DFT results

RPBE gives a single Au adatom on TiN(111), with a full layer of NH in the places of the next N (unreacted with the surface) (remark: the same calculation in r2SCAN+rVV10 missed its lab check; an idealized termination) an energy released on adsorbing a free atom from vacuum (positive if exothermic) of 1.13 eV.

r²SCAN+rVV10 predicts that a single Nb atom adsorbed on Si(111) with a monolayer of H (one atop each top-layer Si atom) (including reactions with the surface) (remark: this method missed its lab check; it reacts with the surface, and a lower structure may well be missing) has an energy released on adsorbing a free atom from vacuum (positive if exothermic) of 3.39 eV.

RPBE gives a lone Bi ad-atom on Cu(111) (unreacted with the surface) (remark: the same calculation in r2SCAN+rVV10 missed its lab check) an energy released on adsorbing a free atom from vacuum (positive if exothermic) of 2.37 eV.

GGA-PBEsol gives an isolated Au adatom on clean m-HfO2(-111) (unreacted with the surface) (remark: the same calculation in r2SCAN+rVV10 missed its lab check) an energy released on adsorbing a free atom from vacuum (positive if exothermic) of 1.25 eV.